DFT results

r2SCAN with HSE06 band edges gives HfIr on amorphous Al2O3 (remark: a learned potential made the glass; doubtful) a hole barrier of 4.278 eV.

DFT-r2SCAN predicts that a film of Be<sub>5</sub>Au on AlGaSb<sub>2</sub> (110) has an interface energy of 0.87 J/m².

r2SCAN+rVV10 gives P21/m Zn3Mo2O9(001) on I41/a CaMoO4(001) a work of separation of 1.06 J/m², a shortest distance across of 2.11 Å and an interface dipole of -0.09 eV.

DFT-r2SCAN predicts that a largely disordered TcY/amorphous ZrO<sub>2</sub> gate stack, with 2 O/nm² at the interface (remark: a learned potential made the glass; this method failed its lab check) has an effective work function of 3.434 eV.

r2SCAN with HSE06 band edges gives a film of Tm on ZnSe (110) (remark: this method failed a lab check: a barrier's change between two contacts on one III–V crystal; this method failed a lab check: a barrier's change between two nitrides or other such compounds on Si or Ge; 4f levels left out) an electron barrier of 0.10 eV and a hole barrier of 2.19 eV.

HSE06 with spin–orbit coupling gives In0.625Al0.375As0.5625P0.4375/InP on InP(001) an electron barrier from the first layer into the second of -0.238 eV, a hole barrier from the first layer into the second of 0.112 eV, a computed first layer's gap of 1.510 eV and a computed second layer's gap of 1.384 eV.

r2SCAN+rVV10 predicts that cubic ScRh<sub>3</sub> (100)/cubic NdN (100) has a shortest distance across of 2.09 Å and an interface dipole of 1.97 eV.

dielectric-dependent PBE0 gives amorphous Dy1O0.91N0.39 on GaN (remark: a learned potential made the glass; 4f levels left out) a computed insulator gap of 3.223 eV.